Simulation summary

[r2SCAN meta-GGA] BaGeN2 (space group Cmce): heat of formation = -0.7 eV per atom
[r2SCAN meta-GGA] EuSiB2O6 (space group P1): heat of formation = -2.9 eV per atom
[r2SCAN meta-GGA] KH2PO2 (space group C2/c): heat of formation = -1.4 eV per atom
[r²SCAN+rVV10] TlCuThTe3 (space group Cmcm): heat of formation = -0.9 eV per atom
[DFT (PBE)] Ca2Au2Pb (space group P4/mbm): heat of formation = -0.7 eV per atom
[r2SCAN meta-GGA] NbVMoO8 (space group Cm): heat of formation = -2.4 eV per atom
[r2SCAN meta-GGA] Ni2PtGe (space group I4/mcm): heat of formation = -0.3 eV per atom
[r2SCAN meta-GGA] Cr2IrB2 (space group Cmmm): heat of formation = -0.3 eV per atom
[r²SCAN+rVV10] Cs2RbInCl6 (space group R3): heat of formation = -2.0 eV per atom
[DFT (PBE)] BaRhBi (space group P63/mmc): heat of formation = -0.5 eV per atom
[DFT (PBE)] La2NiMnO6 (space group I4/m): heat of formation = -2.4 eV per atom
[DFT (PBE)] Rb2Cu2TiS4 (space group P4_2/mcm): heat of formation = -1.1 eV per atom
[DFT (PBE)] Tb5Pt2Bi (space group I4/mcm): heat of formation = -0.9 eV per atom
[r²SCAN+U] cubic Sr2NiWO6 (space group Fm-3m): heat of formation = -2.6 eV per atom
[r²SCAN+rVV10] Li3AlS3 (space group P1): heat of formation = -1.5 eV per atom
[DFT (PBE)] Rh2O3(II)-type Al2O3: heat of formation = -2.9 eV per atom [experiment: Al2O3 (corundum, R-3c): formation enthalpy -1675.7 kJ/mol, or -3.4735 eV/atom (single crystal, 298.15 K, combustion calorimetry)]
[r²SCAN+rVV10] Sr2Sn (space group Fm-3m): heat of formation = -0.7 eV per atom
[r2SCAN meta-GGA] wolframite-type MgMoO4 (space group P2/c): heat of formation = -2.5 eV per atom [experiment: MgMoO4 (monoclinic, C2/m): formation enthalpy -1400.4 kJ/mol, or -2.419 eV/atom (298 K)]
[r²SCAN+rVV10] Cs3Hf2Cl9 (space group P6_3/mmc): heat of formation = -2.3 eV per atom
[DFT (PBE)] CsSc2Au2 (space group I4/mmm): heat of formation = -0.3 eV per atom
[r2SCAN meta-GGA] CuAu-ordered CuGaS2 (space group P-4m2): heat of formation = -0.7 eV per atom
[r²SCAN+U] Cs4Ti3F13 (space group I-4m2): heat of formation = -3.5 eV per atom
[r2SCAN meta-GGA] K2RuH6 (space group Fm-3m): heat of formation = 0.0 eV per atom
[r²SCAN+rVV10] CsFeZrTe3 (space group Cmcm): heat of formation = -0.9 eV per atom